compound; symmetry; case; method; remark; result
(10-10)-oriented hexagonal AuZn₅ surface; P-62m, hexagonal; 12.4 Å film; vdW-DF-C09; doubtful: it includes the strain energy of another functional's geometry; surface energy σ 1.79 J/m²
Hf5Te4; I4/m; -; r2SCAN-L; -; DOS within ~0.4 eV of EF 0.587 states/eV per atom